Calculated properties

YScO₃ (yttrium orthoscandate) (R3̄c) | PBE0 (remark: doubtful: it includes the strain energy of another functional's geometry) | relative total energy (R3̄ phase taken as zero): 65.06 meV per atom
paraelectric LN | WC (remark: doubtful: it includes the strain energy of another functional's geometry) | relative total energy (R3̄ phase taken as zero): 10.76 meV per atom